1. Ti2SiO (space group #65): DFT-PBEsol density 4.293 g/cm³, mean distance to the nearest neighbour 2.138 Å, lattice constant a 5.355 Å, lattice constant b 7.281 Å, lattice constant c 2.774 Å, mean distance from the Si site to its 8 nearest neighbours 2.679 Å
2. Ga2SeTe2 (space group #166): DFT (LDA) volume 23.8 Å³/atom
3. GeC4Si3 (space group P3m1), at 10 GPa: RPBE+D3(BJ) calculated smallest direct gap 2.835 eV
4. HfSSe (space group #156): PET-OMat-S+D3(BJ) (machine-learned potential) formation energy -1.52 eV/atom
5. CdZnSSe (space group #156), -1% biaxial strain parallel to (0001): PET-OMat-S (machine-learned potential) energy relative to the unstrained cell 1.432 meV/atom, mean in-plane stress, positive in tension -0.928 GPa
6. CoAgCu (space group #156): MACE-MPA-0 (machine-learned potential) (remark: not the ground state) bulk modulus 123 GPa
7. Pb2ZrTiO6 (space group #25), [100] axis strained uniaxially by -1.5%: DFT-PBEsol (remark: doubtful) electron effective mass 1.03 m_e
8. NiZnN2Cl2 (space group #38), under an applied pressure of 2 GPa: rev-vdW-DF2 density of states within about 0.2 eV of the Fermi level 0.422 states/eV per atom
9. WO3 (space group #221), (001) plane strained biaxially by +2%, remaining dimensions unchanged: DFT-HSE06 calculated band gap 1.43 eV [lab value: unstrained WO3 (P21/c): band gap = 2.7 eV (indirect)]
10. chalcopyrite MgSiSb2: DFT-PBEsol volume 30.0 Å³/atom
11. NaAuC2N2 (space group #148), (0001) plane strained biaxially by +1%, remaining dimensions unchanged: DFT-PBEsol electron effective mass 0.22 m_e
12. zincblende AlAs (space group #216): GW (G0W0 from PBE) calculated band gap 2.07 eV [lab value: band gap = 2.23 eV (zincblende, 0 K)]
13. Ta3NbO10 (space group #6), under an applied pressure of 10 GPa: DFT-PBEsol electron effective mass 0.53 m_e
14. ZrSiC2 (space group #156): DFT-r2SCAN calculated band gap 0.87 eV
15. Ti2HfCN2 (space group #71): DFT-PBEsol density of states within about 0.4 eV of the Fermi level 0.322 states/eV per atom, energy relative to the Imm2 order 3.373 meV/atom
16. AsTaO4 (space group Cmmm), at 1.5 GPa: GLLB-SC calculated band gap 1.80 eV